Relaxed structures from a DFT study of C on O's site next to Ca on Zr's site in ZrO2 (P21/c)

They can include metastable forms and reference structures, such as a clean host or a free molecule. Learned potentials proposed many of the starting structures, and made any amorphous part.

A periodic cell (CCaO95Zr47, charge +4), relaxed in HSE06:
144
Lattice="-4.2653 -10.3944 -5.2491 4.2653 -10.3944 5.2491 -11.1837 5.1972 5.2491" pbc="T T T"
Zr -3.387 -10.191 -3.716
O -4.954 -9.077 -2.75
O -4.509 -11.737 -2.509
O -4.472 -6.553 -2.514
O -2.567 -14.655 -1.858
O -7.797 -9.51 -1.853
O -2.613 -9.48 -1.843
O -2.663 -4.393 -1.788
Zr -6.083 -10.627 -1.556
Zr -6.029 -5.424 -1.547
Zr -3.802 -13.22 -1.115
Zr -8.93 -7.984 -1.081
Zr -3.839 -8.038 -1.1
O -2.06 -17.276 -0.776
O -7.277 -12.105 -0.785
O -12.441 -6.89 -0.753
O -7.252 -6.865 -0.771
O -2.165 -11.999 -0.7
O -2.133 -6.949 -0.747
O -5.397 -9.155 -0.152
O -0.235 -19.521 -0.125
O -5.36 -14.327 -0.099
O -0.268 -14.295 -0.122
O -10.519 -9.114 -0.135
O -0.206 -9.112 -0.136
O -10.528 -3.956 -0.131
O -5.386 -3.959 -0.096
O -0.244 -3.948 -0.068
O -4.962 -11.684 0.087
O -10.094 -6.469 0.107
O -4.9 -6.491 0.092
O -8.149 -3.394 0.718
O -3.03 -13.85 0.78
O -8.175 -8.689 0.782
O -13.362 -3.52 0.768
O -3.061 -3.511 0.812
O -3.07 -8.761 0.894
Zr -1.312 -17.966 1.105
Zr -6.534 -12.809 1.097
Zr -1.324 -12.777 1.075
Zr -11.654 -7.569 1.107
Zr -6.473 -7.569 1.106
Zr -1.344 -7.605 1.097
Zr -6.343 -2.616 1.138
Zr -11.718 -2.407 1.09
Zr -1.337 -2.412 1.119
Zr -4.329 -10.281 1.397
Zr 0.987 -10.143 1.44
Zr 0.893 -15.372 1.509
Zr -4.2 -15.312 1.546
Zr -9.365 -10.167 1.537
Zr -9.408 -4.981 1.525
Zr 0.907 -4.994 1.537
Zr -4.226 0.221 1.521
Zr -4.204 -5.077 1.558
O -7.688 -0.843 1.55
O -7.663 -11.283 1.846
O -7.757 -6.099 1.821
O -2.585 -0.926 1.828
O -2.528 -16.462 1.859
O -12.888 -6.142 1.876
O -2.525 -6.134 1.864
O -2.566 -11.251 2.077
O -5.847 -14.285 2.521
O -0.668 -14.246 2.516
O -5.668 -9.176 2.488
O -0.644 -9.085 2.475
O -10.943 -9.049 2.501
O -5.774 -3.88 2.532
O -0.66 -3.879 2.525
O -10.971 -3.835 2.493
O -5.853 1.335 2.458
O -5.467 -6.447 2.634
O -5.327 -16.899 2.742
O -5.327 -11.767 2.75
O -0.076 -11.761 2.692
O -10.485 -11.715 2.726
O -10.521 -6.496 2.729
O -5.486 -1.335 2.711
O -0.196 -6.554 2.754
O -10.556 -1.298 2.775
O -8.642 0.996 3.175
O -8.636 -14.716 3.393
O -3.431 -14.54 3.412
O -8.606 -9.473 3.423
O 1.634 -9.509 3.407
O -8.615 -4.229 3.353
O -3.496 -4.364 3.454
Zr -1.39 -10.604 3.607
Zr -6.978 -15.865 3.706
Zr -12.054 -10.597 3.703
Zr -6.927 -10.588 3.735
Zr -12.096 -5.398 3.719
Zr -6.967 -5.415 3.724
Zr -1.762 -5.436 3.755
Zr -12.161 -0.243 3.819
Zr -6.908 -0.114 3.763
Zr -4.835 -13.265 4.129
Zr -9.842 -13.215 4.122
Zr -9.859 -7.996 4.14
Ca -4.762 -7.861 4.148
Zr -9.833 -2.796 4.139
Zr 0.528 -13.266 4.168
Zr 0.544 -7.966 4.154
Zr -4.688 -2.827 4.164
Zr -9.873 2.399 4.184
O -8.115 -12.121 4.434
O -8.144 -1.593 4.365
O 2.18 -12.124 4.451
O -2.788 -7.001 4.523
O -8.191 -6.863 4.461
O -3.17 -11.397 4.63
O -1.045 -9.158 5.102
O -6.275 -3.88 5.109
O -0.695 -11.737 5.306
O -6.388 -9.142 5.296
O -10.968 -6.439 5.346
O -5.824 -11.664 5.391
O -10.925 -11.642 5.356
O -5.915 -6.379 5.403
O -0.533 -6.432 5.419
O -10.974 -1.275 5.381
O -5.791 -1.225 5.352
O -10.962 3.917 5.382
O -3.76 -9.465 5.568
C -3.427 -10.676 5.651
O -9.037 -3.459 5.978
O -3.94 -3.524 6.038
O -9.037 1.621 5.965
O 1.23 -8.675 6.062
O -9.152 -8.643 6.065
Zr -7.434 -7.533 6.342
Zr -2.046 -7.494 6.343
Zr -7.332 -2.346 6.324
Zr -5.173 -4.993 6.774
Zr -5.552 -10.159 6.897
O -8.555 -11.263 7.087
O -3.473 -6.25 7.08
O -8.557 -6.025 7.076
O -8.57 -0.916 7.091
O -6.708 -3.844 7.742
O -6.877 -9.012 7.873
O -6.261 -6.527 8.011
Zr -7.815 -5.406 8.988

A periodic cell (CCaO95Zr47, charge +4), relaxed in DD-r2SCAN (20.6% exact exchange):
144
Lattice="-4.2734 -10.3983 -5.2344 4.2734 -10.3983 5.2344 -11.1317 5.1992 5.2344" pbc="T T T"
Zr -3.395 -10.201 -3.704
O -4.96 -9.079 -2.735
O -4.5 -11.745 -2.504
O -4.463 -6.559 -2.512
O -2.583 -14.681 -1.834
O -7.802 -9.54 -1.826
O -2.631 -9.509 -1.818
O -2.688 -4.426 -1.755
Zr -6.072 -10.626 -1.548
Zr -6.016 -5.423 -1.541
Zr -3.8 -13.222 -1.109
Zr -8.91 -7.984 -1.079
Zr -3.835 -8.038 -1.098
O -2.041 -17.309 -0.793
O -7.242 -12.136 -0.805
O -2.112 -6.981 -0.766
O -12.395 -6.912 -0.765
O -7.219 -6.891 -0.788
O -2.15 -12.022 -0.711
O -0.243 -19.532 -0.117
O -5.355 -14.337 -0.092
O -0.274 -14.305 -0.116
O -5.391 -9.159 -0.142
O -10.496 -9.12 -0.129
O -0.214 -9.12 -0.13
O -10.506 -3.958 -0.123
O -5.38 -3.964 -0.092
O -0.252 -3.954 -0.062
O -4.943 -11.687 0.084
O -10.058 -6.469 0.103
O -4.879 -6.491 0.088
O -8.138 -3.383 0.736
O -3.036 -13.837 0.796
O -8.166 -8.671 0.801
O -13.34 -3.498 0.788
O -3.074 -3.482 0.834
O -3.071 -8.748 0.913
Zr -1.306 -17.979 1.103
Zr -6.51 -12.82 1.095
Zr -1.318 -12.788 1.075
Zr -11.615 -7.578 1.104
Zr -6.45 -7.579 1.107
Zr -1.336 -7.615 1.096
Zr -6.325 -2.617 1.141
Zr -11.68 -2.414 1.091
Zr -1.331 -2.419 1.119
Zr -4.313 -10.288 1.397
Zr 0.988 -10.153 1.435
Zr 0.895 -15.385 1.506
Zr -4.186 -15.325 1.542
Zr -9.335 -10.178 1.53
Zr -9.376 -4.988 1.522
Zr 0.907 -5.004 1.534
O -7.658 -0.838 1.55
Zr -4.21 0.215 1.517
Zr -4.19 -5.081 1.551
O -2.499 -16.448 1.837
O -7.619 -11.267 1.821
O -7.71 -6.08 1.797
O -2.489 -6.105 1.831
O -2.55 -0.899 1.801
O -12.831 -6.127 1.854
O -2.548 -11.251 2.067
O -5.828 -14.289 2.521
O -0.663 -14.249 2.514
O -5.655 -9.182 2.49
O -10.911 -9.053 2.499
O -0.636 -9.085 2.472
O -5.757 -3.882 2.532
O -0.658 -3.88 2.525
O -10.939 -3.837 2.492
O -5.835 1.335 2.452
O -5.433 -6.456 2.626
O -5.298 -16.91 2.729
O -5.296 -11.773 2.741
O -0.064 -11.766 2.681
O -10.438 -11.724 2.713
O -0.178 -6.559 2.743
O -10.475 -6.503 2.718
O -5.452 -1.336 2.698
O -10.513 -1.303 2.767
O -8.609 0.992 3.168
O -8.615 -14.742 3.402
O -3.418 -14.559 3.418
O -8.59 -9.503 3.435
O 1.62 -9.544 3.423
O -8.596 -4.256 3.368
O -3.492 -4.392 3.465
Zr -1.374 -10.605 3.6
Zr -6.943 -15.867 3.698
Zr -12.005 -10.598 3.694
Zr -6.894 -10.589 3.726
Zr -12.046 -5.397 3.709
Zr -6.929 -5.417 3.717
Zr -1.745 -5.435 3.744
Zr -12.114 -0.241 3.813
Zr -6.876 -0.113 3.751
Zr -4.806 -13.264 4.123
Zr -9.8 -13.217 4.112
Zr -9.818 -7.997 4.13
Zr 0.555 -7.967 4.142
Ca -4.73 -7.87 4.134
Zr -9.793 -2.793 4.129
Zr 0.54 -13.267 4.154
Zr -4.662 -2.826 4.152
Zr -9.832 2.404 4.173
O -8.095 -1.609 4.339
O -8.058 -12.15 4.404
O 2.209 -12.158 4.415
O -8.133 -6.894 4.431
O -2.747 -7.032 4.486
O -3.144 -11.425 4.62
O -1.026 -9.168 5.094
O -6.247 -3.886 5.101
O -0.67 -11.741 5.288
O -10.867 -11.646 5.337
O -6.352 -9.146 5.282
O -10.911 -6.441 5.328
O -5.749 -1.227 5.33
O -5.782 -11.666 5.375
O -5.87 -6.383 5.385
O -0.509 -6.435 5.397
O -10.918 -1.275 5.364
O -10.907 3.919 5.364
O -3.724 -9.484 5.533
C -3.395 -10.691 5.631
O -3.923 -3.505 6.04
O -9.008 -3.437 5.984
O -9.002 1.635 5.962
O 1.23 -8.654 6.067
O -9.121 -8.623 6.074
Zr -7.389 -7.541 6.329
Zr -2.019 -7.508 6.319
Zr -7.288 -2.353 6.309
Zr -5.136 -5.001 6.755
Zr -5.513 -10.167 6.877
O -8.485 -11.241 7.047
O -3.43 -6.242 7.044
O -8.486 -6.001 7.035
O -8.505 -0.896 7.056
O -6.668 -3.846 7.729
O -6.834 -9.016 7.856
O -6.208 -6.534 7.986
Zr -7.759 -5.404 8.965

A periodic cell (CCaO95Zr47, charge +4), relaxed in r2SCAN:
144
Lattice="-4.2817 -10.4501 -5.2588 4.2817 -10.4501 5.2588 -11.1779 5.2251 5.2588" pbc="T T T"
Zr -3.405 -10.248 -3.724
O -4.977 -9.124 -2.749
O -4.508 -11.805 -2.515
O -4.473 -6.592 -2.522
O -2.592 -14.762 -1.835
O -7.827 -9.591 -1.83
O -2.639 -9.56 -1.821
O -2.696 -4.451 -1.758
Zr -6.089 -10.684 -1.554
Zr -6.035 -5.455 -1.547
Zr -3.813 -13.293 -1.117
Zr -3.85 -8.083 -1.105
Zr -8.944 -8.03 -1.088
O -2.047 -17.399 -0.801
O -7.266 -12.2 -0.813
O -12.437 -6.952 -0.775
O -2.119 -7.019 -0.774
O -7.244 -6.928 -0.798
O -2.151 -12.091 -0.724
O -0.247 -19.631 -0.119
O -5.377 -14.409 -0.095
O -0.278 -14.377 -0.117
O -10.537 -9.167 -0.129
O -5.414 -9.205 -0.144
O -0.218 -9.165 -0.132
O -10.547 -3.979 -0.126
O -5.402 -3.985 -0.094
O -0.257 -3.975 -0.064
O -4.956 -11.744 0.085
O -10.09 -6.501 0.105
O -4.894 -6.524 0.09
O -8.169 -3.397 0.743
O -3.048 -13.902 0.804
O -8.197 -8.711 0.81
O -13.39 -3.511 0.796
O -3.086 -3.495 0.843
O -3.083 -8.79 0.92
Zr -1.31 -18.064 1.11
Zr -6.533 -12.878 1.103
Zr -1.322 -12.847 1.082
Zr -11.656 -7.611 1.111
Zr -6.473 -7.613 1.113
Zr -1.342 -7.649 1.102
Zr -6.347 -2.628 1.145
Zr -11.722 -2.42 1.098
Zr -1.334 -2.427 1.125
Zr -4.333 -10.334 1.406
Zr 0.988 -10.199 1.44
Zr 0.893 -15.456 1.512
Zr -4.205 -15.396 1.548
Zr -9.373 -10.224 1.536
Zr -9.413 -5.009 1.526
Zr 0.905 -5.025 1.54
Zr -4.229 0.219 1.521
Zr -4.208 -5.103 1.556
O -7.68 -0.84 1.558
O -2.51 -16.526 1.84
O -7.649 -11.32 1.825
O -7.739 -6.108 1.8
O -2.501 -6.132 1.835
O -2.559 -0.9 1.803
O -12.876 -6.15 1.855
O -2.558 -11.307 2.068
O -5.857 -14.36 2.53
O -0.672 -14.319 2.524
O -5.681 -9.225 2.502
O -10.957 -9.097 2.51
O -0.643 -9.13 2.483
O -10.984 -3.855 2.501
O -5.785 -3.902 2.544
O -0.667 -3.899 2.535
O -5.861 1.344 2.465
O -5.452 -6.489 2.641
O -5.316 -16.994 2.743
O -10.476 -11.784 2.728
O -0.062 -11.826 2.694
O -10.511 -6.537 2.732
O -5.468 -1.344 2.713
O -5.316 -11.831 2.754
O -0.181 -6.593 2.757
O -10.551 -1.311 2.78
O -8.645 0.991 3.192
O -8.65 -14.819 3.423
O -3.435 -14.634 3.439
O 1.624 -9.595 3.443
O -8.632 -4.283 3.389
O -8.627 -9.555 3.457
O -3.509 -4.416 3.486
Zr -1.383 -10.66 3.615
Zr -6.97 -15.951 3.716
Zr -12.05 -10.655 3.713
Zr -6.923 -10.645 3.746
Zr -12.091 -5.427 3.728
Zr -6.957 -5.449 3.736
Zr -1.755 -5.467 3.764
Zr -12.161 -0.247 3.832
Zr -6.901 -0.12 3.768
Zr -9.842 -13.287 4.129
Zr -4.831 -13.333 4.141
Zr -9.86 -8.041 4.147
Zr -9.833 -2.812 4.146
Zr 0.534 -13.335 4.173
Zr 0.55 -8.012 4.159
Ca -4.755 -7.912 4.154
Zr -4.684 -2.845 4.169
Zr -9.874 2.41 4.19
O -8.094 -12.214 4.419
O 2.213 -12.222 4.43
O -8.165 -6.934 4.445
O -8.129 -1.621 4.356
O -2.766 -7.066 4.504
O -3.167 -11.466 4.634
O -1.039 -9.213 5.116
O -6.278 -3.908 5.125
O -0.677 -11.799 5.314
O -6.384 -9.192 5.304
O -10.91 -11.703 5.363
O -5.81 -11.724 5.401
O -10.952 -6.472 5.354
O -0.515 -6.465 5.423
O -5.892 -6.417 5.41
O -10.961 -1.281 5.39
O -5.771 -1.234 5.357
O -10.949 3.939 5.39
O -3.744 -9.516 5.569
C -3.412 -10.734 5.659
O -9.047 -3.451 6.016
O -9.046 1.651 6
O -9.161 -8.664 6.106
O 1.226 -8.694 6.1
O -3.944 -3.52 6.073
Zr -2.033 -7.543 6.349
Zr -7.319 -2.36 6.341
Zr -7.42 -7.577 6.36
Zr -5.164 -5.022 6.785
Zr -5.542 -10.216 6.91
O -8.526 -11.294 7.077
O -3.451 -6.272 7.073
O -8.523 -6.028 7.061
O -8.543 -0.897 7.083
O -6.705 -3.865 7.763
O -6.873 -9.06 7.891
O -6.237 -6.568 8.023
Zr -7.795 -5.436 9.008
